Simulation summary

Formula, Symmetry, Theory, Remark, Formation enthalpy [eV per atom]
Cd5BeS4Te2, P3m1, hybrid DFT (HSE06), -, -0.7
Pt2F5, C2/c, DFT-PBEsol, doubtful, -0.9
YGdP2, R-3m, DFT (r2SCAN), doubtful: it includes the strain energy of another functional's geometry, -1.8
AlIrTiSr, F-43m, hybrid DFT (HSE06), -, -0.2